| crystal | case | theory | remark | zero-field splitting D (spin-spin part only) [MHz] | size of the zero-field splitting E (spin-spin part only) [MHz] |
|---|---|---|---|---|---|
| 4H-silicon carbide | silicon–carbon divacancy, 4H polytype, charge +1, spin 3/2, on the hexagonal site of C and the hexagonal site of Si, about C3v symmetry | HSE06 | such values missed their lab check; a state with opposed spins is lower; not HSE06's ground state; not corrected for spin contamination | 1461 | 0.00 |